Calculated properties

crystal	case	method	remark	result
amorphous Al2O3 with 7.2 OH/nm²	reaction O-H* + Ru(EtCp)2 → O-Ru(EtCp)* + EtCpH (Ru(EtCp)2 = bis(ethylcyclopentadienyl)ruthenium) at a full inhibitor layer of acetylacetone (enol) (bound by Hacac + OH* → C5H7O2* + H2O; 3.6 per nm²), 1.11 nm² periodic slab model	optB88-vdW//r2SCAN+rVV10	not checked against measurements; crowded by its periodic images; from a constrained structure, not a true saddle; one patch of a glass that a learned potential made; the slab has a lower form	E_TS − E_IS, with the adsorbed state as initial state (IS) 4.51 eV
otherwise passivated Si(001)-(2×1):Cl surface	reaction GeH3Cl(g) → GeH3* + Cl* (dissociative adsorption) at the two atoms of one dimer (bare Si and bare Si), computational cell spanning 2.36 nm^2	HSE06-D3(BJ)//r2SCAN+rVV10 with a ωB97M-V cluster correction	r2SCAN+rVV10 missed its lab check on barriers	E(TS) − E(adsorbed reactants) 0.27 eV; ΔE_TS (vs. separated reactants) -0.75 eV; reverse activation energy 2.15 eV
H-covered Si(001)-2×1, with its top two layers of Ge	reaction H* + H* → H2(g) (recombinative desorption) at the two atoms of one dimer (Ge-H and Ge-H), 2.36 nm² simulation cell	HSE06-D3(BJ)//r2SCAN+rVV10 with a ωB97M-V cluster correction	r2SCAN+rVV10 missed its lab check on barriers; a higher saddle may lie on the way; a lower path may exist; other bonds change too; the surface rearranged as it relaxed	activation energy 2.53 eV; reverse activation energy from the adsorbed products 1.13 eV
monoclinic HfO2(001) with a bridging hydroxyl coverage of 7.6 OH/nm²	reaction O-H* + TaCl5 → O-TaCl4* + HCl (first ligand exchange), 1.06 nm² simulation cell	rev-vdW-DF2//r2SCAN+rVV10	r2SCAN+rVV10 missed its lab check on barriers; a lower path may exist	surface reaction barrier from the adsorbed reactant, E_act 0.67 eV; energy of the transition state above the separated reactants -1.18 eV; overall activation energy, largest rise from any state to a later one, with desorption included 0.67 eV
Ge(100)-(2×1), with one Cl on each dimer atom	etch step H(g) → H (on its neighbour Ge), with the surface's Ge-Ge parted (the first reaction of H• near the Ge-Ge back bond of (*Ge)2GeCl2; once the site has reacted with 1 Cl2), 1.28 nm² cell	rev-vdW-DF2//r2SCAN+rVV10	r2SCAN+rVV10 missed its lab check on barriers; a lower path may exist; another bond may react more easily; includes the strain of a crowded layer; semilocal DFT tends to lower or remove radicals' barriers; the saddle may be that of another motion	forward activation barrier starting from the adsorbed reactant 0.02 eV; ΔE_TS (relative to the separated reactants) -0.06 eV; reverse activation energy 1.18 eV; effective barrier, defined as the largest rise from any state to a later state 0.02 eV
bare Ru(0001) surface	reaction triazole → C2H2N3* + H* (by C-H scission; triazole = 1,2,4-triazole), 1.01 nm² periodic slab model	r2SCAN+rVV10	this method missed its lab check on barriers	E_TS − E_IS, with the adsorbed state as initial state (IS) 0.38 eV; saddle-point energy relative to the isolated reactants -1.24 eV
methylated amorphous SiO2 (a model of SiOCH), with 2.8 Si-CH3 and 1.4 OH per nm²	reaction C-H* + RuO4 → C-(RuO4·H)*, 1.45 nm² cell	HSE06-D3(BJ)//r2SCAN+rVV10	r2SCAN+rVV10 missed its lab check on barriers; a lower, reacted state exists; one patch of a glass that a learned potential made; the slab may have a lower form	E_TS − E_IS, with the adsorbed state as initial state (IS) 1.30 eV
a-Si3N4 surface bearing 4.3 NH2 groups and 4.3 NH groups per nm²	reaction phenol → OPh* + H* (by O-H scission, opening one of the surface's Si-N bonds), 1.16 nm² periodic slab model	HSE06-D3(BJ)//r2SCAN+rVV10	r2SCAN+rVV10 missed its lab check on barriers; its edge-sharing tetrahedra may be unusually reactive; one patch of a glass that a learned potential made; the slab has a lower form	E_TS − E_IS, with the adsorbed state as initial state (IS) 1.25 eV; saddle-point energy relative to the isolated reactants 0.07 eV
W(110) with its terrace covered by 3.5 Cl per nm²	etch step *WO + *Cl → WOCl(g) (the W is an adatom, and takes Cl from the terrace), in-plane supercell area: 1.13 nm2	RPBE//r2SCAN+rVV10	not checked against measurements	activation energy 0.38 eV; reverse activation energy from the adsorbed products 1.26 eV
H-precovered 4H-SiC(000-1) surface with bilayer steps, bare only where the reaction needs open sites	reaction C2H5* → H* + C2H4(g) (β-hydride elimination; the group's β H atom goes to the Si atom that bore the alkyl) at two neighbouring atoms of a step's edge (Si-C2H5 and Si-H), 2.62 nm² simulation cell	RPBE//r2SCAN+rVV10	not checked against measurements	activation energy 3.16 eV; reverse activation energy from the adsorbed products 2.61 eV
H-precovered InN(0001), reaction site excepted	reaction NH2* + H* → NH* + H2(g) (elimination from an adsorbed fragment; the group's H leaves with the other site's H) at two neighbouring top atoms (In-NH2 and In-H), 0.75 ML H coverage, 1.30 nm² surface cell	RPBE//r2SCAN+rVV10	not checked against measurements; the surface rearranged as it relaxed	activation energy 1.69 eV; reverse activation energy from the adsorbed products 0.74 eV
(111) SrF2 surface	ligand transfer F* + Al(CH3)3 → CH3* + AlF(CH3)2, which hands CH3 to a top Sr atom (originally bonded to 7 F), in-plane supercell area: 1.29 nm2	HSE06-D3(BJ)//r2SCAN+rVV10	r2SCAN+rVV10 missed its lab check on barriers; no saddle was found; the ligand ends on another atom	forward activation barrier starting from the adsorbed reactant 2.89 eV